[r2SCAN molecular dynamics] Si(110), with one H on each top Si atom, then modified (H replaced by F: 0.8 per nm²), recoil ejection of SiF from the surface, kick along the outward normal to the group SiF as a whole, which has 3 Si-Si bonds to the surface and whose Si lies 1.31 Å below the highest atom, 1.25 nm² cell at 0 K, one trajectory after a recoil of 10.1 eV: strongest force attracting the SiF species back towards the surface = 4.21 eV/Å, SiF displacement along the outward normal at peak force = 1.11 angstrom, angle of departure from the surface normal as the recoiling SiF comes clear = 39 °, in-plane translational energy of SiF on leaving the surface = 0.40 eV, KE_rot + KE_vib of SiF as it clears the surface = 0.58 eV, kinetic energy of the substrate when the SiF group clears the surface = 0.80 eV